First-principles data

The etch step (*Si)(*SiH)2SiH + HF(g) → (*Si)(*SiH)SiHF + *SiH2 (HF breaking the Si-Si chain bond) on H-terminated Si(110) (one H per surface Si atom) (1.25 nm² supercell) was studied in r2SCAN+rVV10 (remark: not checked against measurements), where its adsorption energy ΔE_ads of the unreacted species (more negative = more strongly bound) equals -0.16 eV and its energy change on forming the product from the separated reactants equals -0.22 eV.
The etch step (*O)2SiF2 + HF(g) → (*O)SiF3 + *OH (HF breaking the Si-O back bond, with a neighbouring group of the surface as the proton's relay; once the site has reacted with 1 HF) on α-cristobalite SiO2(101) with 4.9 Q3 silanols per nm² (surface unit cell of 1.63 nm²) was studied in r2SCAN+rVV10 (remark: not checked against measurements), where its adsorption energy E_ads prior to reaction, with negative values for exothermic adsorption equals -0.63 eV and its energy of the product relative to the separated reactants equals -0.48 eV.